Simulation summary

Q: What does r2SCAN give for AlNb2N3 (10-12) in P63/mmc?
A: The surface formation energy is 2.95 J m⁻².

Task: estimate the r2SCAN result for zinc-blende cadmium(II) sulfide (211) in F-43m.
Answer: surface formation energy 0.63 J m⁻²

Q: What does r2SCAN give for LiMgH3 (11-26) in R3c?
A: The surface formation energy is 0.65 J m⁻².

Q: What does r2SCAN give for La2Re3O9 (10-12) in P-3c1 (remark: may be polar)?
A: The surface formation energy is 1.48 J m⁻².